| Crystal | Symmetry | System | Functional | Remark | Result |
|---|---|---|---|---|---|
| B1 Pd1 Pt1 | Pmn21 | superlattice with a 1 + 1 repeat | MACE-MPA-0 (machine-learned potential) | doubtful: it relaxed to a cell whose proportions differ from the given one's by over 8% | elastic Debye temperature θ_D 247.1 K |
| Ge1 Ni1 Pt1 Sr1 | P2/c | superlattice with a 2 + 2 repeat | SOGGA | - | calculated band-gap energy 0.00 eV |
| Hf3 Ni1 Pt2 | P21/m | - | SevenNet-l3i5 (machine-learned potential) | - | volume per atom 18.0 Å3/atom |
| Ca1 Co1 Sn1 | P4/nmm | - | DFT-PBEsol | - | E_form -0.35 eV per atom |
| Ga2 S1 Se1 Te1 | Cc | - | DFT-PBEsol | - | hole effective mass m_h* harmonically averaged over directions 0.424 m0 |
| Ge1 Si1 Ta1 V2 Zr1 | P4mm | superlattice with a 1 + 1 repeat | SevenNet-0 (machine-learned potential) | - | volume per atom 15.9 Å3/atom |
| H2 S2 Sr1 | - | 2D form, bilayer, 180° twist, H on top of H | PBEsol+D3(BJ) | - | calculated lowest direct bandgap 3.852 eV |
| Co1 Cr1 Fe1 Ru1 | I-4m2 | superlattice with a 3 + 3 repeat | DFT-r2SCAN | doubtful | density of electronic states g(E) within roughly 0.4 eV on either side of the Fermi level 0.833 states/eV per atom; spin polarisation of the electronic states near the Fermi level -40.67 %; largest atomic spin magnetic moment 3.032 μ_B |